Relaxed structures from a DFT study of Hf on Ga's site in Ga7AlAs8 (F-43m)

They can include metastable forms and reference structures, such as a clean host or a free molecule. Learned potentials proposed many of the starting structures, and made any amorphous part.

A periodic cell (Al4As32Ga27Hf, charge +1), relaxed in r2SCAN with forces of up to 0.19 eV/Å left:
64
Lattice="0 11.3396 0 -11.3396 0 0 0 0 11.3396" pbc="T T T"
Ga -8.485 2.854 0.004
Al -0.009 5.664 0.004
Ga -2.87 8.47 0.003
Al -5.676 11.331 0.004
Hf -0.065 11.276 0.059
As -7.077 1.426 1.41
As -9.913 4.263 1.41
As -4.261 4.267 1.42
As -7.074 7.079 1.419
As -1.416 7.089 1.413
As -4.252 9.923 1.413
As -1.487 1.517 1.479
As -9.823 9.855 1.481
Ga -5.669 2.84 2.832
Ga -8.5 5.671 2.833
Ga -2.837 5.682 2.834
Ga -5.659 8.501 2.834
Ga -8.461 0.037 2.871
Ga -11.303 2.876 2.869
Ga -0.007 8.469 2.867
Ga -2.871 11.333 2.866
As -7.084 4.256 4.246
As -1.418 9.923 4.247
As -9.929 1.411 4.268
As -4.272 1.421 4.268
As -1.423 4.266 4.256
As -9.919 7.067 4.268
As -4.261 7.079 4.257
As -7.073 9.916 4.256
Ga -5.68 -0.001 5.677
Ga -8.5 2.84 5.659
Ga -2.836 2.84 5.664
Al -5.675 5.664 5.671
Ga -0.001 5.66 5.677
Ga -8.5 8.504 5.664
Ga -2.839 8.502 5.654
Al -0.008 11.331 5.671
As -7.088 1.428 7.084
As -1.412 1.427 7.072
As -9.911 4.252 7.084
As -4.25 4.255 7.08
As -7.084 7.09 7.079
As -1.425 7.079 7.07
As -9.913 9.926 7.073
As -4.26 9.917 7.071
Ga -2.874 0.039 8.457
Ga -5.664 2.84 8.495
Ga -0.008 2.854 8.482
Ga -8.499 5.677 8.495
Ga -2.837 5.671 8.496
Ga -11.302 8.463 8.457
Ga -5.669 8.503 8.496
Ga -8.486 11.331 8.482
As -1.484 9.854 9.816
As -9.924 1.415 9.921
As -4.273 1.41 9.924
As -7.088 4.252 9.906
As -1.414 4.263 9.909
As -9.929 7.067 9.924
As -4.271 7.069 9.916
As -7.077 9.925 9.91
Ga -2.878 2.879 11.297
Ga -5.681 5.66 11.335
Ga -8.463 8.464 11.297

A periodic cell (Al4As32Ga27Hf, charge -1), relaxed in r2SCAN with forces of up to 0.15 eV/Å left:
64
Lattice="0 11.3396 0 -11.3396 0 0 0 0 11.3396" pbc="T T T"
Al -5.701 0.017 0.031
Ga -5.679 5.712 0.019
Al -0.035 5.659 0.038
Ga -8.527 8.486 0.018
Ga -2.83 8.515 0.021
Hf -0.007 0.209 0.192
As -7.115 1.433 1.442
As -9.914 4.298 1.438
As -7.101 7.094 1.441
As -4.278 9.919 1.428
As -1.727 1.578 1.489
As -4.286 4.331 1.459
As -1.445 7.084 1.451
As -9.846 9.878 1.544
Ga -10.571 2.02 2.086
Ga -5.674 2.842 2.839
Ga -5.644 8.475 2.847
Ga -2.93 0.006 2.897
Ga -2.776 5.626 2.946
Ga -8.515 5.68 2.873
Ga -0.004 8.463 2.882
Ga -8.413 11.288 2.962
As -1.258 4.152 4.106
As -9.85 1.381 4.329
As -4.273 1.462 4.315
As -7.079 4.271 4.279
As -9.944 7.067 4.312
As -4.249 7.08 4.274
As -6.99 9.874 4.329
As -1.431 9.942 4.258
Ga -2.761 2.966 5.594
Ga -0.107 5.629 5.634
Ga -5.647 0.025 5.725
Al -0.011 0.018 5.683
Ga -8.513 2.87 5.692
Al -5.669 5.69 5.701
Ga -8.513 8.508 5.685
Ga -2.843 8.517 5.681
As -7.095 1.445 7.092
As -1.435 1.468 7.064
As -9.943 4.313 7.069
As -4.235 4.27 7.083
As -7.09 7.114 7.113
As -1.421 7.113 7.094
As -9.931 9.931 7.099
As -4.224 9.954 7.129
Ga -8.501 0.018 8.493
Ga -2.804 0.043 8.527
Ga -5.661 2.853 8.471
Ga -0.017 2.899 8.457
Ga -8.52 5.692 8.508
Ga -2.845 5.705 8.505
Ga -11.338 8.5 8.511
Ga -5.664 8.538 8.526
As -4.311 1.416 9.905
As -9.878 1.535 9.857
As -7.037 4.302 9.888
As -1.455 4.27 9.928
As -9.955 7.069 9.95
As -4.262 7.111 9.948
As -7.113 9.931 9.947
As -1.39 9.92 9.94
Ga -8.455 2.948 11.322
Ga -2.991 2.919 11.294

A periodic cell (Al4As32Ga27Hf, atomic moments summing to 0.6 μB), relaxed in r2SCAN with forces of up to 0.10 eV/Å left:
64
Lattice="0 11.3396 0 -11.3396 0 0 0 0 11.3396" pbc="T T T"
Ga -8.474 2.869 0.001
Ga -2.868 2.863 0.004
Ga -5.681 5.66 0.002
Al -0.007 5.661 0.002
Ga -8.479 8.47 0.004
Al -5.679 11.332 0.001
As -7.079 1.424 1.416
As -9.917 4.262 1.418
As -4.267 4.276 1.419
As -7.065 7.072 1.419
As -1.421 7.081 1.414
As -4.258 9.919 1.413
As -1.467 1.49 1.468
As -9.85 9.868 1.478
Ga -2.855 -0.001 2.849
Ga -5.667 2.843 2.832
Ga -8.496 5.671 2.833
Ga -2.839 5.679 2.838
Ga -5.662 8.501 2.837
Ga -8.478 0.013 2.857
Ga -11.333 2.862 2.856
Ga 0.001 8.478 2.854
As -1.416 9.923 4.248
As -9.932 1.409 4.255
As -4.262 1.421 4.256
As -7.088 4.251 4.252
As -1.42 4.267 4.259
As -9.916 7.074 4.26
As -4.258 7.083 4.261
As -7.075 9.92 4.258
Ga -5.669 0.001 5.665
Ga -8.508 2.832 5.661
Ga -2.832 2.834 5.666
Al -5.675 5.664 5.671
Ga 0.001 5.67 5.667
Ga -8.506 8.508 5.668
Ga -2.833 8.507 5.662
Al -0.006 11.333 5.675
As -7.075 1.424 7.072
As -1.415 1.42 7.087
As -9.914 4.266 7.071
As -4.252 4.25 7.08
As -7.088 7.089 7.081
As -1.419 7.074 7.071
As -9.922 9.922 7.089
As -4.264 9.922 7.072
Ga -2.87 0.015 8.482
Ga -5.663 2.836 8.503
Ga -0.003 2.874 8.479
Ga -8.503 5.676 8.501
Ga -2.836 5.666 8.497
Ga -11.331 8.469 8.484
Ga -5.674 8.505 8.498
Ga -8.47 11.336 8.479
As -4.266 1.413 9.929
As -9.855 1.488 9.86
As -7.076 4.264 9.909
As -1.426 4.259 9.918
As -4.29 7.05 9.905
As -9.925 7.072 9.927
As -1.523 9.821 9.851
As -7.084 9.915 9.919
Ga -2.897 8.442 11.336
Hf -0.02 11.312 11.319

A periodic cell (Al4As32Ga27Hf, charge -1, atomic moments summing to 1.1 μB), relaxed in r2SCAN:
64
Lattice="0 11.3396 0 -11.3396 0 0 0 0 11.3396" pbc="T T T"
Ga -5.659 5.658 0
As -9.816 4.341 1.303
As -7.068 1.404 1.404
As -1.481 1.356 1.384
As -4.243 4.245 1.411
As -7.065 7.09 1.406
As -1.41 7.075 1.41
As -9.912 9.915 1.41
As -4.271 9.88 1.391
Ga -5.66 2.825 2.829
Hf -11.312 2.854 2.796
Ga -8.472 5.688 2.833
Ga -2.849 5.677 2.843
Ga -11.332 8.495 2.828
Ga -5.665 8.491 2.83
Ga -8.467 11.303 2.836
Ga -2.88 11.293 2.813
As -4.247 1.409 4.246
As -7.07 4.25 4.249
As -9.92 7.075 4.248
As -1.417 9.916 4.237
As -9.846 1.357 4.296
As -1.475 4.272 4.294
As -4.265 7.091 4.253
As -7.061 9.895 4.251
Ga -8.468 2.82 5.687
Ga -2.874 2.845 5.694
Al -5.666 5.662 5.672
Ga -0.012 5.66 5.679
Ga -8.511 8.496 5.663
Ga -2.825 8.499 5.663
Ga -5.663 11.332 5.666
Al -0.001 11.322 5.669
As -7.063 1.408 7.1
As -1.415 1.418 7.075
As -9.91 4.246 7.08
As -4.267 4.264 7.11
As -7.084 7.085 7.078
As -1.405 7.096 7.088
As -9.922 9.916 7.078
As -4.243 9.918 7.079
Ga -11.333 2.828 8.499
Ga -5.661 2.828 8.501
Ga -8.498 5.663 8.499
Ga -2.825 5.667 8.503
Ga -11.336 8.506 8.49
Ga -5.663 8.498 8.497
Ga -8.512 11.332 8.498
Ga -2.824 11.336 8.496
As -9.922 1.406 9.918
As -4.265 1.404 9.905
As -1.41 4.247 9.92
As -7.06 4.253 9.901
As -9.917 7.1 9.896
As -4.245 7.081 9.915
As -7.087 9.915 9.91
As -1.407 9.908 9.899
Ga -8.463 2.819 11.296
Ga -2.848 2.814 11.32
Al -11.326 5.692 11.303
Ga -8.499 8.496 11.336
Ga -2.824 8.492 11.329
Al -5.666 11.319 11.33
Ga -0.014 11.315 11.336

A periodic cell (Al4As32Ga27Hf, atomic moments summing to 0.6 μB), relaxed in r2SCAN with forces of up to 0.11 eV/Å left:
64
Lattice="0 11.3396 0 -11.3396 0 0 0 0 11.3396" pbc="T T T"
As -1.496 1.329 1.346
As -9.841 4.32 1.347
As -7.072 1.412 1.409
As -4.255 4.258 1.412
As -7.069 7.104 1.404
As -1.415 7.087 1.416
As -9.914 9.922 1.415
As -4.277 9.897 1.401
Ga -5.668 2.839 2.83
Hf -0.021 2.836 2.825
Ga -8.459 5.699 2.833
Ga -2.868 5.704 2.84
Ga -11.336 8.505 2.829
Ga -5.669 8.501 2.836
Ga -8.471 11.32 2.837
Ga -2.881 11.292 2.829
As -4.257 1.417 4.25
As -9.912 7.091 4.247
As -1.415 9.92 4.246
As -9.853 1.368 4.303
As -7.072 4.26 4.255
As -1.486 4.325 4.33
As -4.274 7.103 4.261
As -7.063 9.913 4.253
Ga -5.66 -0.001 5.672
Ga -8.471 2.835 5.689
Ga -2.872 2.838 5.705
Ga -11.322 5.699 5.693
Al -5.672 5.673 5.676
Ga -8.497 8.511 5.666
Ga -2.831 8.507 5.664
Al 0 11.323 5.682
As -7.066 1.416 7.097
As -1.414 1.421 7.083
As -9.916 4.254 7.085
As -4.271 4.264 7.104
As -7.086 7.092 7.085
As -1.415 7.099 7.094
As -9.917 9.919 7.087
As -4.245 9.923 7.086
Ga -8.5 0.001 8.497
Ga -2.831 0.006 8.5
Ga -11.337 2.838 8.502
Ga -5.664 2.833 8.505
Ga -8.503 5.677 8.502
Ga -2.828 5.668 8.504
Ga -11.332 8.51 8.5
Ga -5.666 8.507 8.501
As -9.912 1.423 9.918
As -4.272 1.408 9.908
As -7.068 4.263 9.901
As -1.413 4.253 9.922
As -9.924 7.094 9.913
As -4.246 7.089 9.918
As -7.087 9.921 9.915
As -1.415 9.916 9.909
Ga -8.456 2.835 11.308
Ga -2.868 2.832 11.307
Ga -5.663 5.674 11.333
Al 0 5.69 11.32
Ga -8.503 8.505 11.331
Ga -2.828 8.504 11.338
Ga -11.32 11.315 11.312
Al -5.674 11.33 11.334

A periodic cell (Al8As64Ga55Hf, charge -1, atomic moments summing to 1.1 μB), relaxed in r2SCAN:
128
Lattice="-11.3396 0 11.3396 0 11.3396 11.3396 -11.3396 11.3396 0" pbc="T T T"
Ga -5.668 5.663 0.007
Ga -8.511 8.505 0.005
As -1.493 1.349 1.357
As -4.255 4.25 1.422
As -7.088 7.085 1.418
As -9.925 9.922 1.414
Ga -5.668 2.831 2.84
Ga -11.346 8.514 2.836
Ga -5.666 8.5 2.838
Ga -8.475 11.311 2.842
Ga -2.854 5.687 2.861
As -9.929 7.086 4.25
As -4.252 1.416 4.257
As -7.088 4.25 4.257
As -1.451 4.294 4.279
As -4.276 7.1 4.263
As -12.76 9.93 4.257
As -7.07 9.9 4.253
As -9.84 12.671 4.336
Ga -5.669 0.004 5.666
Ga -8.503 2.83 5.675
Ga -2.851 2.869 5.675
Ga -11.343 5.671 5.674
Al -5.68 5.676 5.675
Ga -0.035 5.69 5.681
Ga -8.509 8.506 5.671
Ga -2.839 8.501 5.674
Al -11.339 11.33 5.69
Ga -5.671 11.338 5.668
Ga -8.483 14.172 5.699
As -7.088 1.407 7.094
As -9.929 4.245 7.088
As -4.279 4.252 7.096
As -12.763 7.088 7.089
As -7.096 7.088 7.088
As -1.429 7.099 7.113
As -15.595 9.92 7.085
As -9.934 9.911 7.093
As -4.255 9.923 7.087
As -12.768 12.757 7.075
As -7.075 12.752 7.103
As -9.933 15.595 7.082
Ga -11.34 2.83 8.519
Ga -5.668 2.836 8.502
Ga -14.17 5.661 8.511
Ga -8.506 5.666 8.503
Ga -2.845 5.663 8.508
Ga -11.337 8.505 8.504
Ga -5.675 8.505 8.504
Ga -0.006 8.5 8.506
Ga -14.173 11.346 8.497
Ga -8.513 11.335 8.502
Ga -2.836 11.334 8.509
Ga -11.349 14.172 8.492
Ga -5.668 14.172 8.506
Ga -8.515 17.002 8.501
As -9.918 1.411 9.929
As -7.068 4.246 9.902
As -12.754 4.252 9.934
As -15.594 7.083 9.923
As -9.923 7.097 9.906
As -4.256 7.085 9.921
As -18.426 9.919 9.929
As -12.763 9.919 9.915
As -7.091 9.924 9.924
As -1.42 9.898 9.91
As -4.271 12.748 9.909
As -15.597 12.75 9.918
As -9.931 12.757 9.918
As -12.756 15.589 9.925
As -7.088 15.59 9.922
As -9.921 18.426 9.921
Ga -8.486 2.857 11.321
Al -11.332 5.7 11.325
Ga -5.669 5.667 11.336
Ga -14.171 8.499 11.344
Ga -8.509 8.503 11.339
Ga -2.841 8.501 11.341
Al -17.014 11.346 11.341
Ga -11.344 11.335 11.335
Al -5.678 11.342 11.34
Ga -0.021 11.32 11.318
Ga -14.179 14.169 11.334
Ga -8.509 14.172 11.339
Ga -2.865 14.162 11.321
Al -11.344 17.015 11.335
As -9.87 4.328 12.693
As -15.6 9.919 12.749
As -18.429 12.752 12.749
As -12.763 7.081 12.758
As -7.071 7.098 12.753
As -9.93 9.92 12.76
As -4.279 9.907 12.751
As -12.76 12.752 12.758
As -7.093 12.756 12.761
As -15.595 15.585 12.758
As -9.93 15.594 12.752
As -12.759 18.424 12.76
Ga -8.489 5.695 14.165
Ga -11.343 8.492 14.176
Ga -5.672 8.503 14.171
Ga -14.177 11.327 14.175
Ga -8.505 11.333 14.177
Ga -2.869 11.317 14.163
Hf -22.657 14.15 14.168
Ga -17.021 14.169 14.173
Ga -11.338 14.171 14.175
Ga -14.18 17.009 14.175
Ga -8.507 17.006 14.177
As -9.925 7.082 15.597
As -12.754 9.917 15.598
As -7.087 9.915 15.598
As -15.591 12.755 15.589
As -9.923 12.752 15.595
As -18.426 15.594 15.594
As -12.759 15.589 15.594
As -15.598 18.426 15.593
Ga -8.514 8.497 17.01
Al -11.342 11.338 17.014
Ga -14.177 14.171 17.016
Al -17.015 17.009 17.006
Ga -14.175 19.846 17.003
As -9.928 9.919 18.429
As -12.756 12.754 18.432
As -15.598 15.596 18.426
As -18.43 18.42 18.429
Ga -17.013 19.842 19.845
Ga -19.851 22.675 19.853

A periodic cell (Al8As64Ga55Hf, charge +1), relaxed in r2SCAN:
128
Lattice="-11.3396 0 11.3396 0 11.3396 11.3396 -11.3396 11.3396 0" pbc="T T T"
As -1.486 1.352 1.348
As -4.264 4.255 1.418
As -7.086 7.088 1.414
As -9.92 9.908 1.413
Hf -0.001 2.831 2.834
As -4.262 1.418 4.254
As -7.091 4.255 4.251
As -1.483 4.321 4.316
As -9.921 7.083 4.25
As -4.271 7.104 4.262
As -12.755 9.915 4.254
As -7.075 9.909 4.259
As -9.849 12.697 4.315
Al -5.679 5.667 5.667
Ga -8.509 8.498 5.67
Al -11.352 11.312 5.696
Ga -14.215 14.159 5.713
As -7.087 1.418 7.084
As -9.922 4.252 7.081
As -4.27 4.263 7.101
As -12.755 7.087 7.086
As -7.085 7.088 7.084
As -1.427 7.105 7.103
As -15.589 9.923 7.086
As -9.918 9.916 7.094
As -4.253 9.924 7.088
As -7.073 12.748 7.101
As -12.755 12.757 7.091
As -9.924 15.595 7.1
Ga -8.508 5.671 8.494
Ga -17.008 8.507 8.502
Ga -11.343 8.507 8.502
Ga -5.673 8.505 8.503
Ga -14.176 11.338 8.508
Ga -8.508 11.338 8.512
Ga -17.008 14.166 8.506
Ga -11.343 14.175 8.515
Ga -14.173 17.005 8.513
As -9.921 1.415 9.908
As -12.753 4.256 9.912
As -7.075 4.263 9.908
As -15.593 7.089 9.92
As -9.916 7.1 9.91
As -4.253 7.09 9.921
As -18.422 9.924 9.92
As -12.756 9.924 9.922
As -7.084 9.925 9.921
As -1.426 9.91 9.909
As -4.269 12.748 9.909
As -15.591 12.757 9.923
As -9.922 12.759 9.926
As -12.754 15.595 9.927
As -7.087 15.595 9.921
As -9.921 18.427 9.922
Al -11.351 5.704 11.305
Ga -14.177 8.509 11.334
Ga -8.507 8.515 11.337
Al -17.001 11.334 11.331
Ga -11.341 11.342 11.339
Al -5.677 11.341 11.341
Ga -19.803 14.15 11.298
Ga -14.171 14.172 11.337
Ga -8.505 14.179 11.341
Ga -16.998 17.006 11.342
Al -11.334 17.01 11.338
Ga -14.172 19.836 11.345
As -9.852 4.319 12.691
As -7.073 7.101 12.745
As -4.266 9.911 12.748
As -12.754 7.094 12.753
As -15.588 9.926 12.752
As -9.922 9.927 12.758
As -18.412 12.755 12.752
As -12.754 12.76 12.756
As -7.089 12.757 12.753
As -15.585 15.591 12.758
As -9.922 15.596 12.754
As -12.753 18.421 12.754
Ga -19.803 11.3 14.148
Ga -14.217 5.717 14.155
Ga -17.006 8.509 14.161
Ga -11.344 8.517 14.173
Ga -14.171 11.34 14.168
Ga -8.506 11.346 14.175
Ga -16.997 14.174 14.174
Ga -11.335 14.179 14.171
Ga -5.683 14.175 14.174
Ga -14.172 17.013 14.176
Ga -8.504 17.008 14.169
Ga -19.801 17.053 14.198
Ga -17.007 19.844 14.183
Ga -11.342 19.833 14.174
Ga -14.213 22.637 14.196
As -9.924 7.1 15.593
As -12.756 9.93 15.592
As -7.089 9.925 15.591
As -15.585 12.756 15.592
As -9.925 12.759 15.591
As -18.411 15.595 15.591
As -12.755 15.593 15.589
As -15.592 18.426 15.593
Ga -14.173 8.516 17.004
Ga -17.001 11.342 17.005
Al -11.335 11.342 17.005
Ga -14.171 14.18 17.008
Ga -8.505 14.173 17.003
Al -17.002 17.016 17.014
Ga -11.341 17.009 17.007
Ga -14.176 19.839 17.012
Ga -19.837 19.85 17.016
Ga -17.014 22.674 17.013
Ga -19.8 14.202 17.052
Ga -22.661 17.053 17.052
As -9.92 9.927 18.422
As -12.755 12.756 18.418
As -15.589 15.597 18.423
As -18.422 18.428 18.425
Ga -14.172 11.346 19.835
Ga -17.006 14.189 19.841
Ga -11.343 14.175 19.831
Ga -19.837 17.019 19.847
Ga -14.177 17.014 19.84
Ga -22.665 19.848 19.843
Ga -19.836 22.671 19.836
Ga -14.216 14.199 22.633
Ga -22.657 22.64 22.639
Ga -17.013 17.016 22.672
Ga -19.835 19.839 22.668

A periodic cell (Al8As64Ga55Hf, charge -1, atomic moments summing to 1.2 μB), relaxed in r2SCAN:
128
Lattice="-11.3396 0 11.3396 0 11.3396 11.3396 -11.3396 11.3396 0" pbc="T T T"
As -1.479 1.354 1.359
As -4.261 4.252 1.416
As -7.091 7.085 1.417
As -9.924 9.92 1.421
Ga -2.857 5.689 2.843
Ga -5.664 8.496 2.834
Ga -8.474 11.311 2.844
Hf -11.337 14.167 2.835
As -4.264 1.414 4.249
As -7.09 4.252 4.255
As -1.484 4.306 4.313
As -9.925 7.087 4.255
As -4.269 7.093 4.259
As -12.76 9.925 4.25
As -7.066 9.898 4.254
As -9.855 12.688 4.315
Ga -2.866 2.843 5.692
Ga -11.342 5.668 5.671
Al -5.68 5.673 5.672
Ga -0.009 5.686 5.686
Ga -14.171 8.506 5.665
Ga -8.507 8.506 5.672
Ga -2.843 8.506 5.672
Al -11.337 11.325 5.682
Ga -5.671 11.336 5.673
Ga -8.481 14.166 5.692
As -7.093 1.412 7.088
As -9.925 4.253 7.091
As -4.276 4.26 7.099
As -12.761 7.084 7.089
As -7.092 7.087 7.086
As -1.424 7.096 7.097
As -15.596 9.918 7.088
As -9.933 9.912 7.095
As -4.259 9.921 7.092
As -12.756 12.755 7.084
As -7.072 12.757 7.105
As -9.923 15.588 7.09
Ga -8.507 5.674 8.505
Ga -2.842 5.67 8.507
Ga -11.34 8.502 8.505
Ga -5.679 8.504 8.506
Ga -14.172 11.341 8.498
Ga -8.508 11.335 8.501
Ga -2.84 11.339 8.505
Ga -17.006 14.17 8.501
Ga -11.342 14.171 8.502
Ga -5.668 14.175 8.507
Ga -8.51 17.007 8.502
Ga -11.34 19.837 8.502
As -9.928 1.417 9.924
As -12.759 4.25 9.928
As -7.069 4.256 9.9
As -15.594 7.084 9.924
As -9.934 7.091 9.917
As -4.259 7.088 9.924
As -18.428 9.921 9.926
As -12.761 9.921 9.921
As -7.092 9.925 9.923
As -1.424 9.902 9.904
As -15.593 12.75 9.923
As -9.924 12.754 9.921
As -4.273 12.753 9.912
As -12.76 15.592 9.922
As -7.092 15.591 9.922
As -9.928 18.42 9.927
Ga -8.473 2.841 11.312
Al -11.339 5.682 11.329
Ga -5.672 5.67 11.339
Ga -14.174 8.502 11.342
Ga -8.507 8.502 11.333
Ga -2.841 8.502 11.341
Al -17.012 11.34 11.342
Ga -11.34 11.335 11.337
Al -5.678 11.338 11.338
Ga -0.014 11.312 11.317
Ga -14.178 14.173 11.338
Ga -8.507 14.171 11.339
Ga -2.861 14.162 11.322
Al -11.346 17.007 11.342
Ga -5.673 17.005 11.341
Ga -8.512 19.844 11.342
As -9.854 4.313 12.688
As -12.759 7.088 12.754
As -7.078 7.101 12.757
As -15.595 9.923 12.755
As -9.923 9.919 12.755
As -4.279 9.906 12.753
As -18.422 12.752 12.757
As -12.76 12.752 12.757
As -7.091 12.752 12.754
As -15.597 15.592 12.757
As -9.927 15.59 12.756
As -12.761 18.425 12.756
Ga -8.484 5.689 14.169
Ga -11.343 8.503 14.173
Ga -14.179 11.335 14.178
Ga -8.507 11.337 14.173
Ga -2.865 11.315 14.161
Ga -17.015 14.172 14.176
Ga -11.34 14.171 14.176
Ga -5.676 14.173 14.171
Ga -14.177 17.009 14.174
Ga -8.508 17.006 14.176
Ga -17.011 19.84 14.177
Ga -11.343 19.844 14.175
As -9.923 7.092 15.592
As -12.76 9.921 15.596
As -7.092 9.92 15.593
As -15.597 12.755 15.595
As -9.928 12.75 15.596
As -18.423 15.593 15.597
As -12.76 15.589 15.594
As -15.594 18.423 15.597
Ga -8.509 8.502 17.012
Al -11.345 11.336 17.013
Ga -5.671 11.339 17.008
Ga -14.177 14.17 17.013
Ga -8.509 14.173 17.01
Al -17.01 17.005 17.009
As -9.926 9.923 18.427
As -12.76 12.753 18.428
As -15.594 15.592 18.426
As -18.427 18.421 18.424
Ga -11.345 14.173 19.848
Ga -14.173 17.001 19.848
Ga -17.014 19.839 19.845
Ga -19.852 22.677 19.852

A periodic cell (Al8As64Ga55Hf, atomic moments summing to 0.6 μB), relaxed in r2SCAN:
128
Lattice="-11.3396 0 11.3396 0 11.3396 11.3396 -11.3396 11.3396 0" pbc="T T T"
Ga -8.505 8.504 -0.001
As -1.486 1.353 1.355
As -4.265 4.254 1.417
As -7.089 7.088 1.417
As -9.92 9.92 1.422
Ga -8.506 5.669 2.836
Ga -2.87 5.698 2.839
Hf -11.336 14.171 2.835
As -4.264 1.415 4.254
As -7.09 4.254 4.256
As -1.489 4.312 4.316
As -9.922 7.089 4.255
As -4.274 7.099 4.259
As -12.757 9.926 4.25
As -7.066 9.907 4.257
As -9.848 12.697 4.314
Ga -8.506 2.833 5.671
Ga -2.874 2.84 5.701
Ga -11.338 5.669 5.673
Al -5.68 5.672 5.672
Ga -14.168 8.505 5.668
Ga -8.506 8.507 5.673
Ga -17.011 11.336 5.674
Al -11.342 11.326 5.683
As -7.088 1.415 7.089
As -9.921 4.252 7.093
As -4.277 4.261 7.103
As -12.756 7.085 7.09
As -7.089 7.089 7.088
As -1.417 7.093 7.091
As -15.589 9.92 7.089
As -9.927 9.918 7.094
As -4.249 9.921 7.092
As -12.756 12.76 7.082
As -7.066 12.754 7.102
As -9.918 15.588 7.09
Ga -11.342 2.834 8.507
Ga -14.17 5.666 8.509
Ga -8.505 5.674 8.508
Ga -17.009 8.503 8.507
Ga -11.337 8.502 8.507
Ga -5.673 8.505 8.506
Ga -19.843 11.337 8.508
Ga -14.17 11.343 8.503
Ga -8.505 11.338 8.503
Ga -2.836 11.344 8.507
Ga -17.007 14.169 8.507
Ga -11.341 14.173 8.505
Ga -14.174 17.006 8.504
As -9.92 1.419 9.923
As -12.757 4.249 9.928
As -7.066 4.259 9.908
As -15.59 7.085 9.924
As -9.927 7.089 9.924
As -4.248 7.09 9.921
As -18.424 9.922 9.925
As -12.756 9.921 9.922
As -7.089 9.923 9.921
As -1.416 9.911 9.911
As -15.589 12.754 9.923
As -9.921 12.756 9.921
As -4.276 12.753 9.911
As -12.755 15.595 9.922
As -7.09 15.592 9.921
As -9.923 18.424 9.925
Al -11.346 5.682 11.33
Ga -14.172 8.504 11.343
Ga -8.503 8.504 11.337
Al -17.003 11.336 11.337
Ga -11.338 11.338 11.339
Al -5.678 11.337 11.338
Ga -19.804 14.174 11.313
Ga -14.17 14.173 11.337
Ga -8.505 14.174 11.341
Ga -2.871 14.171 11.313
Ga -16.998 17.011 11.338
Al -11.338 17.008 11.34
Ga -5.674 17.01 11.338
Ga -14.174 19.845 11.344
As -9.846 4.313 12.696
As -12.757 7.086 12.76
As -7.069 7.098 12.753
As -15.589 9.923 12.756
As -9.92 9.92 12.757
As -4.276 9.907 12.753
As -18.408 12.752 12.754
As -12.754 12.755 12.757
As -7.088 12.754 12.754
As -15.586 15.593 12.757
As -9.923 15.593 12.756
As -12.754 18.425 12.754
Ga -17.006 8.505 14.169
Ga -11.341 8.506 14.175
Ga -19.805 11.313 14.174
Ga -14.172 11.336 14.176
Ga -8.505 11.34 14.176
Ga -2.872 11.31 14.171
Ga -17.001 14.174 14.176
Ga -11.336 14.174 14.176
Ga -5.679 14.174 14.175
Ga -19.806 17.034 14.178
Ga -14.171 17.013 14.177
Ga -17.008 19.841 14.18
Ga -11.342 19.843 14.176
As -9.918 7.09 15.59
As -12.755 9.923 15.596
As -7.088 9.92 15.594
As -15.587 12.756 15.596
As -9.924 12.754 15.596
As -18.408 15.597 15.598
As -12.755 15.591 15.594
As -15.589 18.427 15.597
Ga -14.176 8.506 17.006
Ga -17.001 11.338 17.012
Al -11.338 11.338 17.012
Ga -19.804 14.176 17.036
Ga -14.172 14.175 17.015
Ga -22.666 17.029 17.03
Al -17.001 17.012 17.014
Ga -19.843 19.844 17.014
As -9.921 9.923 18.427
As -12.754 12.753 18.428
As -15.588 15.595 18.429
As -18.423 18.425 18.426
Ga -17.006 14.181 19.844
Ga -19.844 17.012 19.844
Ga -22.672 19.841 19.841
Ga -22.669 22.654 22.656

A periodic cell (Al4As32Ga27Hf, charge +1), relaxed in r2SCAN:
64
Lattice="0 11.3396 0 -11.3396 0 0 0 0 11.3396" pbc="T T T"
Al -5.672 11.329 0.002
As -1.48 1.346 1.327
As -7.073 1.422 1.412
As -9.887 4.273 1.394
As -4.254 4.251 1.417
As -7.08 7.094 1.405
As -1.411 7.092 1.412
As -9.918 9.908 1.421
As -4.265 9.903 1.411
Ga -5.661 2.832 2.836
Ga -8.468 5.699 2.844
Ga -2.871 5.717 2.813
Ga -5.667 8.495 2.832
Ga 0 8.499 2.837
Ga -8.455 11.302 2.804
Ga -2.869 11.296 2.841
Hf -0.035 2.787 2.877
As -7.073 4.256 4.246
As -9.831 1.343 4.325
As -4.25 1.412 4.257
As -1.478 4.34 4.319
As -9.915 7.091 4.256
As -4.268 7.092 4.265
As -7.071 9.906 4.254
As -1.411 9.921 4.25
Ga -2.867 2.829 5.711
Ga -8.456 2.864 5.705
Ga -11.311 5.71 5.716
Al -5.671 5.665 5.679
Ga -8.498 8.505 5.675
Ga -2.835 8.509 5.664
Ga -5.665 11.334 5.672
Al -0.003 11.302 5.707
As -7.07 1.413 7.1
As -1.411 1.418 7.087
As -9.917 4.248 7.099
As -4.265 4.256 7.105
As -7.082 7.086 7.087
As -1.421 7.104 7.097
As -9.916 9.902 7.105
As -4.248 9.92 7.088
Ga -2.834 0.003 8.499
Ga -11.338 2.832 8.507
Ga -5.668 2.836 8.514
Ga -8.503 5.681 8.506
Ga -2.831 5.671 8.504
Ga -11.33 8.495 8.514
Ga -5.667 8.504 8.503
Ga -8.498 11.333 8.501
As -9.914 1.412 9.916
As -4.268 1.403 9.916
As -7.079 4.265 9.914
As -1.412 4.256 9.914
As -9.926 7.077 9.931
As -4.249 7.086 9.921
As -7.082 9.921 9.919
As -1.421 9.909 9.905
Ga -8.467 2.824 11.306
Ga -2.871 2.855 11.291
Ga -5.663 5.672 11.338
Al -0.006 5.676 11.33
Ga -8.502 8.503 11.327
Ga -2.832 8.502 11.337
Ga -11.31 11.291 11.297
